First-principles data

gas-phase dissociation WO2(OtBu)2⁻ → WO2(OtBu)⁻ + OtBu by ωB97M-V//ωB97X-D3(BJ) (remark: not checked against measurements) => dissociation energy (T = 0 K) 3.56 eV
the gas-phase dissociation Ti(NMe2)2(OH)⁺ → Ti(NMe2)(OH) + NMe2⁺ (rearranged) by ωB97M-V//ωB97X-D3(BJ) (remark: not checked against measurements) => dissociation energy (T = 0 K) 3.11 eV
gas-phase dissociation ScCp2H⁺ (rearranged) → ScCp2 + H⁺ by ωB97M-V//ωB97X-D3(BJ) (remark: not checked against measurements) => dissociation energy (T = 0 K) 9.31 eV
gas-phase dissociation Co(CO)2(NO)(NMe3)⁺ → Co(CO)2(NO)⁺ + NMe3 by ωB97M-V//ωB97X-D3(BJ) (remark: not checked against measurements; spin-contaminated) => dissociation energy (T = 0 K) 1.83 eV
gas-phase dissociation SbMe2(NHtBu)⁺ → SbMe2⁺ + NHtBu by ωB97M-V//ωB97X-D3(BJ) (remark: not checked against measurements) => dissociation energy (T = 0 K) 2.60 eV
gas-phase dissociation Sc(OH)(OEt)2⁺ → Sc(OEt)2 + OH⁺ by ωB97M-V//ωB97X-D3(BJ) (remark: not checked against measurements) => dissociation energy (T = 0 K) 9.56 eV
gas-phase dissociation SbMe2(NEt2)⁺ → SbMe2 + NEt2⁺ (rearranged) by ωB97M-V//ωB97X-D3(BJ) (remark: not checked against measurements) => dissociation energy (T = 0 K) 0.17 eV
the gas-phase dissociation La(NH2)(NMe2)2⁺ → La(NH2)(NMe2) + NMe2⁺ (rearranged) by ωB97M-V//ωB97X-D3(BJ) (remark: not checked against measurements) => dissociation energy (T = 0 K) 2.63 eV
gas-phase dissociation Ti(GeH3)(NMe2)3⁺ → Ti(NMe2)3⁺ + GeH3 by ωB97M-V//ωB97X-D3(BJ) (remark: not checked against measurements) => dissociation energy (T = 0 K) 0.79 eV
gas-phase dissociation SeH(NHtBu)⁺ → Se(NHtBu) + H⁺ by ωB97M-V//ωB97X-D3(BJ) (remark: not checked against measurements; the ion is at best metastable) => dissociation energy (T = 0 K) 8.45 eV
gas-phase dissociation Hf(NiPr2)(OMe)3⁻ → Hf(OMe)3⁻ + NiPr2 by ωB97M-V//ωB97X-D3(BJ) (remark: not checked against measurements; the ion is at best metastable) => dissociation energy (T = 0 K) 2.95 eV
gas-phase dissociation Co(CO)2(NO)(NMe3)⁻ (in loosely held pieces) → Co(CO)2(NO)⁻ + NMe3 by ωB97M-V//ωB97X-D3(BJ) (remark: not checked against measurements; spin-contaminated) => dissociation energy (T = 0 K) 0.04 eV
the gas-phase dissociation PtF(acac)⁺ → PtF⁺ + acac, acac: acetylacetonato by ωB97M-V//ωB97X-D3(BJ) (remark: not checked against measurements; includes a large, rough spin-orbit shift; a ground state's spin is unsure) => dissociation energy (T = 0 K) 5.00 eV
gas-phase dissociation SiMe3(hfac)⁺ (in loosely held pieces) → SiMe3⁺ + hfac, hfac: hexafluoroacetylacetonato by ωB97M-V//ωB97X-D3(BJ) (remark: not checked against measurements) => dissociation energy (T = 0 K) 2.26 eV
gas-phase dissociation TeMe(OSiMe3)⁺ → Te(OSiMe3)⁺ + CH3 by ωB97M-V//ωB97X-D3(BJ) (remark: not checked against measurements) => dissociation energy (T = 0 K) 2.65 eV
the gas-phase dissociation Pd(OH)(hfac)⁺ → Pd(hfac) + OH⁺, hfac: hexafluoroacetylacetonato by ωB97M-V//ωB97X-D3(BJ) (remark: not checked against measurements) => dissociation energy (T = 0 K) 5.90 eV
gas-phase dissociation NbF5(PMe3)⁻ → NbF4(PMe3)⁻ + F by ωB97M-V//ωB97X-D3(BJ) (remark: not checked against measurements) => dissociation energy (T = 0 K) 5.84 eV
gas-phase dissociation VH(vinyl)3⁺ (rearranged) → V(vinyl)3⁺ (rearranged) + H by ωB97M-V//ωB97X-D3(BJ) (remark: not checked against measurements) => dissociation energy (T = 0 K) 4.38 eV
gas-phase dissociation La(NH2)(OiPr)2⁺ → La(NH2)(OiPr)⁺ + OiPr by ωB97M-V//ωB97X-D3(BJ) (remark: not checked against measurements) => dissociation energy (T = 0 K) 2.06 eV
the gas-phase dissociation NbCl5(NMe3)⁺ (in loosely held pieces) → NbCl5⁺ + NMe3 by ωB97M-V//ωB97X-D3(BJ) (remark: not checked against measurements) => dissociation energy (T = 0 K) 2.89 eV
gas-phase dissociation GaMe2(iPr-amd)⁺ → GaMe(iPr-amd) + CH3⁺, iPr-amd: N,N'-diisopropylacetamidinato by ωB97M-V//ωB97X-D3(BJ) (remark: not checked against measurements) => dissociation energy (T = 0 K) 5.86 eV
the gas-phase dissociation Ge(Me-amd)2⁺ → Ge(Me-amd)⁺ + Me-amd, Me-amd: N,N'-dimethylacetamidinato by ωB97M-V//ωB97X-D3(BJ) (remark: not checked against measurements) => dissociation energy (T = 0 K) 2.30 eV
gas-phase dissociation NiMe2(tmeda)⁻ (in loosely held pieces) → NiMe2⁻ + tmeda, tmeda: tetramethylethylenediamine by ωB97M-V//ωB97X-D3(BJ) (remark: not checked against measurements) => dissociation energy (T = 0 K) 0.31 eV
gas-phase dissociation Pd(NH2)(acac)⁻ → Pd(acac) + NH2⁻, acac: acetylacetonato by ωB97M-V//ωB97X-D3(BJ) (remark: not checked against measurements) => dissociation energy (T = 0 K) 3.02 eV
gas-phase dissociation AsCl2(OiPr)⁺ → AsCl2⁺ + OiPr by ωB97M-V//ωB97X-D3(BJ) (remark: not checked against measurements; the ion is at best metastable) => dissociation energy (T = 0 K) 2.08 eV
the gas-phase dissociation SbCl2(OSiMe3)⁺ → SbCl(OSiMe3) + Cl⁺ by ωB97M-V//ωB97X-D3(BJ) (remark: not checked against measurements) => dissociation energy (T = 0 K) 7.31 eV
gas-phase reaction Fe(CO)(NO)₂⁻ → Fe(NO)₂⁻ + CO by ωB97M-V//ωB97X-D3(BJ) (remark: not checked against measurements; spin-contaminated) => dissociation energy (T = 0 K) 0.54 eV
gas-phase dissociation NbPhF4⁻ → NbPhF3 + F⁻ by ωB97M-V//ωB97X-D3(BJ) (remark: not checked against measurements) => dissociation energy (T = 0 K) 3.95 eV
gas-phase dissociation PtCl2(cod)⁺ → PtCl2 + cod⁺, cod: 1,5-cyclooctadiene by ωB97M-V//ωB97X-D3(BJ) (remark: not checked against measurements) => dissociation energy (T = 0 K) 3.02 eV
gas-phase dissociation BMe2(acac)⁺ → BMe(acac)⁺ + CH3, acac: acetylacetonato by ωB97M-V//ωB97X-D3(BJ) (remark: not checked against measurements) => dissociation energy (T = 0 K) 0.05 eV
the gas-phase dissociation SiH2(NMe2)⁺ → SiH2 + NMe2⁺ (rearranged) by ωB97M-V//ωB97X-D3(BJ) (remark: not checked against measurements) => dissociation energy (T = 0 K) 2.42 eV